DFT results

compound; case; functional; remark; result
N₂ adsorbed on a (110) molybdenum surface already carrying 2.3 ethylcyclopentadienyl ligands per square nanometer; 1.75 nm² cell; r2SCAN+rVV10//rev-vdW-DF2; the same calculation in rev-vdW-DF2 missed its lab check on clean surfaces; adsorption energy (negative if bound) -1.59 eV
capacitor at V = 0 (film: wurtzite Zn₀.₆₇Mg₀.₃₃O (0001), both electrodes: RhAl (001) with Al termination); 8 cation planes thick, ordered alloy with zigzag chains of the rarer cation, CsCl-type RhAl strained to fit the film, single domain; r2SCAN+rVV10; "not checked against measurements; the electrode is strained by up to 5.8%; an interface reacted; a band edge is near the Fermi level in r2SCAN+rVV10, so carriers may spill into the film"; "out-of-plane zero-field polarization of the structure in the film's middle (counted from the layered hexagonal structure) 84.5 μC/cm²; electric displacement field in the film's middle 85.7 μC/cm²"
MoOCl₄* → MoCl₄* + O* on the Si-terminated tetragonal MoSi₂(112) surface with 6.5 CH₃/nm² preadsorbed; 1.24 nm² cell; RPBE//rev-vdW-DF2; "the surface itself rearranges; the layer rearranges into a higher form than its reference, and a lower one may exist; an adsorbed state may be short-lived; the layer has a lower arrangement that the search missed; the saddle has no imaginary mode on a rigid slab; may include a further rebuilding of the surface; the reactant is unbound in this method, so this means little"; activation barrier from the adsorbed reactant 0.86 eV
reaction Cu(hfac)(cod)* → Cu(cod)* + hfac* on Al/Cu-terminated θ-CuAl2(101); cod: 1,5-cyclooctadiene, hfac: hexafluoroacetylacetonate; r2SCAN+rVV10//rev-vdW-DF2; "the same calculation in rev-vdW-DF2 missed its lab check; it probably has a faster way to split"; "activation barrier from the adsorbed reactant 0.52 eV; energy of the transition state relative to the gas-phase reactant -2.32 eV"